Calculated properties

Crystal & Theory & Differential O adsorption energy at the final coverage [eV] & Mean E$_{ad}$ of atomic oxygen [eV] \\
\hline
atomic oxygen on the Ru(0001) surface following a 1000 L O$_2$ exposure at 250 K & PET-MAD (a learned potential) & -2.10 & -3.04 \\